Computed values

cubic BiPdS (space group P213, No. 198) | r2SCAN meta-GGA | E_f: -0.40 eV atom⁻¹